First-principles data

interstitial H near the interface of nitrided SiO2 on the polar faces of 4H-SiC, 1.5 Å into the amorphous SiO2 from interface 1, the Si face, (0001), of 4H-SiC against nitrided SiO2, bonded to 1 C at charge +2, bonded to 1 C at charge -1 by HISS (remark: one site in one model; includes a wider rearrangement of the stack; not converged with the cell's size; the same calculation in HSE06 missed its lab check) → +1/0 trap level above the valence band edge of 4H-SiC 1.85 eV